Computed values

r²SCAN+rVV10 gives orthorhombic SnUTe₄ [Cmc2₁] a calculated lowest direct bandgap of 0.73 eV.

HSE gives monoclinic GaLiI₃ [P2₁/m] a calculated lowest direct bandgap of 3.32 eV.

HSE gives monoclinic MgH₂Se₂O₈ [P2₁/c] a calculated lowest direct bandgap of 5.79 eV and a calculated Eg (with SOC) of 5.79 eV.

r²SCAN+U predicts that orthorhombic FeCsSiO₄ [Pna2₁] has a calculated lowest direct bandgap of 3.46 eV.

HSE gives triclinic sodium dichromate [P-1] a calculated lowest direct bandgap of 4.10 eV.

HSE gives triclinic LaI₄ [P-1] a calculated lowest direct bandgap of 2.39 eV and a calculated Eg (with SOC) of 2.23 eV.

HSE predicts that orthorhombic FeY₂SbO₇ [Imma] has a calculated lowest direct bandgap of 3.59 eV.

HSE gives BiInSeS2 [P21/m] a calculated lowest direct bandgap of 2.01 eV and a calculated Eg (with SOC) of 1.28 eV.